DFT results

When trigonal CsRbLiInH6 in P3m1 (-0.8% (0001) biaxial strain) is calculated with DFT-PBEsol, the low-frequency dielectric constant is 10.4. We ran B1WC on orthorhombic In5GaP4Sb2 in C222 (uniaxial strain ∥ [010]: -0.5%) and found that its calculated band gap is 0.63 eV. We ran DFT-r2SCAN on hexagonal RbAgSc2S4 in P-6m2 and found that its low-frequency dielectric constant is 20.2. When CdScGaSe2Te2 in C2 is calculated with DFT-PBEsol (remark: without LO-TO splitting), the ω_max(Γ) is 278 cm^-1.